First-principles data

Task: estimate the r²SCAN+rVV10//rev-vdW-DF2 result for the reaction Mo(CH3C(O)CC(CH3)O)(acac)* → Mo(acac)* + CH3C(O)CC(CH3)O* on Mo(110) precovered with 11.4 O per nm² (1.75 nm² cell, acac: acetylacetonate) (remark: the same calculation in rev-vdW-DF2 missed its lab check on clean surfaces' barriers; the layer has a lower arrangement that the search missed; the layer rearranges into a higher form than its reference, and a lower one may exist; the barrier may be too low, as DFT didn't follow the whole path).
Answer: reverse reaction barrier with respect to separately adsorbed products 3.03 eV

Q: What does rev-vdW-DF2 give for the reaction Si2H6* → 2 SiH3* on Ni-terminated δ-Ni2Si(100) (axes b < a < c) precovered with 13.4 Si per nm² (1.05 nm² cell) (remark: this method missed its lab check on clean surfaces' barriers; the surface itself rearranges)?
A: The reverse reaction barrier with respect to separately adsorbed products is 2.72 eV.

Q: What does RPBE//rev-vdW-DF2 give for CH3OH(ads) → CH2OH(ads) + H(ads) on Ir(111) with 1.9 nm⁻² of preadsorbed hexafluoroacetylacetonate (1.61 nm² cell, hfac: hexafluoroacetylacetonate)?
A: The reverse reaction barrier with respect to separately adsorbed products is 0.84 eV.

Task: estimate the r²SCAN+rVV10//rev-vdW-DF2 result for H transfer to the surface (SiH2I2* → SiHI2* + H*) on the Si-terminated TaSi2(10-12) slab with a preadsorbed I layer of 6.5 atoms nm⁻² (1.53 nm² surface supercell) (remark: the same calculation in rev-vdW-DF2 missed its lab check on clean surfaces' barriers; the surface itself rearranges; the layer rearranges into a higher form than its reference, and a lower one may exist; the barrier may be far too high, as the path may not begin at the reactant's lowest pose; the search may have missed a lower arrangement of the layer; a lower path, on which other bonds change too, may exist).
Answer: reverse reaction barrier with respect to separately adsorbed products 1.68 eV

Q: What does r²SCAN+rVV10//rev-vdW-DF2 give for SiHI2* → SiI2* + H* on Si-terminated Mo3Si(110) with 11.8 Si/nm² preadsorbed (1.35 nm² surface supercell) (remark: the same calculation in rev-vdW-DF2 missed its lab check on clean surfaces' barriers; the surface itself rearranges; an adsorbed state may be short-lived)?
A: The reverse reaction barrier with respect to separately adsorbed products is 1.10 eV.

Task: estimate the r²SCAN+rVV10//rev-vdW-DF2 result for the reaction H2* → 2 H* on Si-terminated IrSi(011) (axes b < a < c) precovered with 15.3 Si per nm² (1.57 nm² surface supercell) (remark: the same calculation in rev-vdW-DF2 missed its lab check on clean surfaces' barriers; the surface itself rearranges; the layer is metastable).
Answer: reverse reaction barrier with respect to separately adsorbed products 2.34 eV

Task: estimate the r²SCAN+rVV10//rev-vdW-DF2 result for the elementary step CH3OH* → CH3* + OH* over Ru(10-15) in the presence of 5.9 preadsorbed C2H5 species per nm² (1.35 nm² surface supercell) (remark: the same calculation in rev-vdW-DF2 missed its lab check on clean surfaces' barriers; the layer rearranges into a higher form than its reference, and a lower one may exist; the layer rearranges into a lower form than its reference; the layer has a lower arrangement that the search missed; the search may have missed a lower arrangement of the layer).
Answer: reverse reaction barrier with respect to separately adsorbed products 1.96 eV

Q: What does r²SCAN+rVV10//rev-vdW-DF2 give for SiH4* → SiH3* + H* on O-precovered, Si-terminated tetragonal WSi2(112) (14.5 O/nm²) (1.24 nm² surface supercell) (remark: the same calculation in rev-vdW-DF2 missed its lab check on clean surfaces' barriers; the surface itself rearranges; the layer rearranges into a lower form than its reference; the layer has a lower arrangement that the search missed; the barrier may be too high, as the path starts above the reactants' lowest state; the layer rearranges into a higher form than its reference, and a lower one may exist; may include a further rebuilding of the surface)?
A: The reverse reaction barrier with respect to separately adsorbed products is 2.56 eV.

Q: What does r²SCAN+rVV10//rev-vdW-DF2 give for the reaction SiH3Cl* → SiH3* + Cl* on Co/Si-terminated CoSi(100) precovered with 8.5 Cl per nm² (1.17 nm² cell) (remark: the same calculation in rev-vdW-DF2 missed its lab check on clean surfaces' barriers; the surface itself rearranges; the layer rearranges into a higher form than its reference, and a lower one may exist; the saddle has no imaginary mode on a rigid slab; the slab's lower magnetic state isn't used)?
A: The reverse reaction barrier with respect to separately adsorbed products is 2.10 eV.

Task: estimate the optB88-vdW//rev-vdW-DF2 result for SiH2Cl2* → SiH2Cl* + Cl* on Si-terminated C54-TiSi2(111) with preadsorbed C6H6 at 1.7 nm⁻² (1.82 nm² surface supercell) (remark: the same calculation in rev-vdW-DF2 missed its lab check on clean surfaces' barriers; the saddle has no imaginary mode on a rigid slab).
Answer: reverse reaction barrier with respect to separately adsorbed products 0.50 eV and transition-state energy relative to the gas-phase reactant -0.59 eV

Q: What does optB88-vdW//rev-vdW-DF2 give for the reaction AlH(CH3)2* → AlH(CH3)* + CH3* on Al-terminated Al3Ti(110) precovered with 3.6 N(CH3)2 per nm² (1.4 nm² cell) (remark: the same calculation in rev-vdW-DF2 missed its lab check on clean surfaces' barriers; the layer rearranges into a higher form than its reference, and a lower one may exist; the saddle has no imaginary mode on a rigid slab)?
A: The reverse reaction barrier with respect to separately adsorbed products is 0.53 eV.

Task: estimate the RPBE//rev-vdW-DF2 result for the surface reaction SiH2I2* → SiHI2* + H* on silicon-terminated NbSi2(10-12) precovered with 7.8 CH3O/nm² (1.53 nm² surface supercell) (remark: the surface itself rearranges; includes a transfer of charge that depends on the cell, and is probably overstated; the barrier may be too high, as the path starts above the reactants' lowest state; the layer rearranges into a higher form than its reference, and a lower one may exist; the barrier may be too low, as DFT didn't follow the whole path).
Answer: reverse reaction barrier with respect to separately adsorbed products 1.56 eV

Q: What does rev-vdW-DF2 give for the reaction SiH2Cl2* → SiH2Cl* + Cl* on Si-terminated MnP-type RhSi(011) (axes b < a < c) precovered with 8.8 Cl per nm² (1.58 nm² surface supercell) (remark: this method missed its lab check on clean surfaces' barriers; the layer rearranges into a higher form than its reference, and a lower one may exist; an adsorbed state may be short-lived)?
A: The reverse reaction barrier with respect to separately adsorbed products is 1.75 eV.